Computed values

According to PBE+D3(BJ), an ultrathin sheet of In2GaSe3 (#8) (1 layer) has an energy of cleavage of 0.31 J m⁻². According to PBE+D3(BJ), an ultrathin sheet of TaWSe4 (#12) (1 layer) has an energy of cleavage of 0.60 J m⁻². According to r2SCAN+D3(BJ), an ultrathin sheet of 2H-niobium(IV) sulfide (2 layers) has an energy of cleavage of 0.45 J m⁻². According to PBE+D3(BJ), an ultrathin sheet of ScSbSe2Te (#160) (3 layers) has an energy of cleavage of 0.60 J m⁻². According to rev-vdW-DF2, a sheet of PbO (Pmn21) (3 layers) has an energy of cleavage of 0.28 J m⁻². According to PBE+D3(BJ), a sheet of YSbI6 (R3) (1 layer) has an energy of cleavage of 0.20 J m⁻². At the PBE+D3(BJ) level, an ultrathin sheet of CdI2-type titanium(IV) telluride (4 layers) shows an energy of cleavage of 0.70 J m⁻². At the LDA level, an ultrathin sheet of hafnium(IV) oxide (#164) (1 layer) shows an energy of cleavage of 0.11 J m⁻². At the PBE+D3(BJ) level, an ultrathin sheet of BiSbSe2Te (#160) (3 layers) shows an energy of cleavage of 0.47 J m⁻². According to rev-vdW-DF2, an ultrathin sheet of boron monophosphide (#194) (5 layers) has an energy of cleavage of 0.40 J m⁻². At the PBE+D3(BJ) level, an ultrathin sheet of diindium pentatelluride (#36) (1 layer) shows an energy of cleavage of 0.39 J m⁻². According to PBE+D3(BJ), an ultrathin sheet of WSSe (#160) (2 layers) has an energy of cleavage of 0.63 J m⁻².